DFT results

r2SCAN+rVV10 gives a surface Ti atom (bonded to 5 N, and to C of the adsorbate; 0.1 Å below the adsorbate-free surface's top heavy atom) beside reacted SiMe3Cl (split into C3H9Si (on N and Ti) and Cl (on Ti)) on clean TiN(100) (coverage 0.86 per nm²) (remark: other products may be lower) a length of the shortest titanium–nitrogen bond of 2.02 Å, a d_max(Ti–N) of 2.25 Å and a titanium–carbon bond distance to the adsorbate of 2.75 Å.